Computed values

| Formula | Space group | Case | Method | Remark | Result |
|---|---|---|---|---|---|
| Ta2CrB2 | P4/mbm, No. 127 | cell and coordinates from the r²SCAN meta-GGA | DFT-r2SCAN | - | product ρλ of resistivity and mean free path (constant mean free path, along a) 34.7 ×10⁻¹⁶ Ω m²; product ρλ of resistivity and mean free path (constant mean free path, along c) 21.5 ×10⁻¹⁶ Ω m²; product ρλ of resistivity and mean free path (constant mean free path, from the conductivity's mean over directions) 28.8 ×10⁻¹⁶ Ω m² |
| VSi2 | P6222, No. 180 | Cu dopant on a Si site | RPBE + defect scattering theory | not checked against measurements; only the initial slope, as a whole at.% may add far less | residual resistivity in the dilute limit (averaged over directions) 34.8 μΩ cm per at.% |